HfPtPdCu (I-4m2), +0.8% biaxial strain in the (001) plane by HSE06 hybrid DFT => density of states N(E) averaged over approximately E_F ± 0.2 eV 0.311 states/eV per atom, Fermi-surface average of v_F 6.605 10⁵ m/s, strain-induced change in total energy 1.200 meV per atom, average of the two in-plane principal stresses (tension taken as positive) 1.558 GPa
hexagonal Zr₃N (P6₃22) by TM (remark: doubtful: the average over energy may be far from the value at the Fermi level itself, and can even change the other way) => density of states N(E) averaged over approximately E_F ± 0.2 eV 0.622 states/eV per atom